DFT results

Within DD-r2SCAN, an oxygen divacancy (V_O–V_O) in beta-gallium(III) oxide (space group C2/m, No. 12) (3-fold Ga-coordinated O site (mean distance 1.91 Å) and 4-fold Ga-coordinated O site (mean distance 2.01 Å), total magnetic moment 1 μB for q = +3 and 0 μB for q = +2, metastable configuration for q = +2) (remark: one charge is never the lowest (negative U); the pair isn't bound at some charges; such barriers missed their lab check, and real ones can be far lower) is found to have a classical capture barrier from the configuration-coordinate curves (electron capture at charge +3) of 1.02 eV and a Marcus capture barrier (electron capture at charge +3) of 0.41 eV.